DFT results

Within B2GP-PLYP-D3(BJ)//ωB97X-D3(BJ), gaseous GeBr2I2 (name: dibromodiiodogermane) (remark: not checked against measurements) is found to have an adiabatic ionization energy of 9.32 eV and an adiabatic electron affinity of 2.45 eV.
Within PBE0-D3(BJ)//ωB97X-D3(BJ), gaseous ReMe3 (name: trimethylrhenium) (remark: not checked against measurements) is found to have an adiabatic ionization energy of 6.34 eV, a vertical electron affinity of 0.21 eV, an adiabatic electron affinity of 0.44 eV and an anion vertical detachment energy of 0.93 eV.
gaseous ZnMe(CH2tBu) (name: methyl(neopentyl)zinc) was studied in ωB97M-V//ωB97X-D3(BJ) (remark: not checked against measurements), where its adiabatic ionization energy equals 8.32 eV.
Within r2SCAN-D4//ωB97X-D3(BJ), gaseous n-C5H12 (name: pentane) is found to have an adiabatic ionization energy of 9.65 eV.
Within ωB97M-V//ωB97X-D3(BJ), gaseous Al(CF3)3 (name: tris(trifluoromethyl)aluminium) (remark: not checked against measurements) is found to have an adiabatic ionization energy (the cation is in loosely held pieces) of 7.99 eV, a vertical electron affinity of 1.29 eV, an adiabatic electron affinity of 2.23 eV and an anion vertical detachment energy of 3.24 eV.
Within B2GP-PLYP-D3(BJ)//ωB97X-D3(BJ), gaseous Ni(MeCp)2 (name: bis(methylcyclopentadienyl)nickel) (remark: this method's mean absolute error is over its lab check's limit; spin-contaminated) is found to have an adiabatic ionization energy of 6.15 eV.
gaseous YCl2(NCMe) (name: (acetonitrile)dichloroyttrium) was studied in ωB97M-V//ωB97X-D3(BJ) (remark: not checked against measurements), where its adiabatic ionization energy equals 5.64 eV.
Within B2GP-PLYP-D3(BJ)//ωB97X-D3(BJ), gaseous AlCl2(NHtBu) (name: (tert-butylamido)dichloroaluminium) (remark: not checked against measurements) is found to have an adiabatic ionization energy of 8.66 eV, an adiabatic electron affinity of 0.65 eV and an anion vertical detachment energy of 1.97 eV.
gaseous SiClBr2 (name: dibromochlorosilyl radical) was studied in PBE0-D3(BJ)//ωB97X-D3(BJ), where its adiabatic ionization energy equals 7.76 eV.
Within r2SCAN-D4//ωB97X-D3(BJ), gaseous TaCl5(PH3) (name: pentachloro(phosphine)tantalum) (remark: not checked against measurements; DFT may falsely share the charge between the ion's pieces) is found to have an adiabatic ionization energy (the cation is in loosely held pieces) of 9.14 eV.
gaseous BMe(NHtBu) (name: (tert-butylamido)(methyl)boron) was studied in ωB97M-V//ωB97X-D3(BJ) (remark: not checked against measurements), where its adiabatic ionization energy equals 5.40 eV.
Within r2SCAN-D4//ωB97X-D3(BJ), gaseous SiHCl2Br (name: bromodichlorosilane) is found to have an adiabatic ionization energy of 10.56 eV.
Within B2GP-PLYP-D3(BJ)//ωB97X-D3(BJ), gaseous MoCp2Br (name: bromobis(cyclopentadienyl)molybdenum) (remark: not checked against measurements; a ground state's spin is unsure) is found to have an adiabatic ionization energy of 6.08 eV.
gaseous MoO(NEtMe) (name: (ethylmethylamido)oxomolybdenum) was studied in ωB97M-V//ωB97X-D3(BJ) (remark: not checked against measurements), where its adiabatic ionization energy equals 7.05 eV.
Within B2GP-PLYP-D3(BJ)//ωB97X-D3(BJ), gaseous PH2(iPr) (name: isopropylphosphine) (remark: not checked against measurements) is found to have an adiabatic ionization energy of 8.56 eV.
gaseous SeH(OtBu) (name: (tert-butoxo)hydridoselenium) was studied in ωB97M-V//ωB97X-D3(BJ) (remark: not checked against measurements; the ion is at best metastable), where its adiabatic ionization energy equals 8.25 eV.